Calculated properties

[r2SCAN] MoV2O8 (#35), +2% uniaxial strain along [100]: lowest zone-centre optic mode frequency (negative when imaginary) = -224.1 cm-1, ε_∞ (isotropic average) = 5.774, orientationally averaged refractive index in the long-wavelength limit = 2.403
[r2SCAN] Lu2SiO5 (#141) (remark: doubtful): κ_L,c(300 K) = 4.931 W m-1 K-1 [measured: Lu2SiO5 (monoclinic C, C2/c): thermal conductivity = 5.3 W/(m K) (single crystal)]
[r2SCAN] PbSe2 (#140), +0.75% biaxial strain in the (001) plane: strain energy per atom = 0.911 meV per atom, average of the two in-plane principal stresses (tension taken as positive) = 0.720 GPa
[HSE06] ZnRbSbCl6 (#149) (remark: without LO-TO splitting): highest-frequency Γ mode without LO–TO splitting = 259 cm-1
[PBEsol] InBa2KBr6 (#146): single-crystal elastic constant C13 = 12.52 GPa, single-crystal elastic constant C33 = 13.95 GPa, single-crystal elastic constant C44 = 4.66 GPa, polycrystalline Poisson's ratio ν (Hill average) = 0.385, polycrystalline longitudinal sound velocity = 2.328 km s⁻¹, polycrystalline transverse sound velocity = 1.007 km s⁻¹
[HSE06] Sn3GeO8 (P-4m2), at 2.5 GPa: calculated min. direct gap = 3.705 eV
[r2SCAN] ZnCuRhHf (#119): (ρλ)_ab = 28.11 10⁻¹⁶ Ω m², ρλ figure of merit for c-axis transport = 83.21 10⁻¹⁶ Ω m²
[r2SCAN] InGaAs2 (#166): lowest zone-centre optic mode frequency (negative when imaginary) = 67.30 cm-1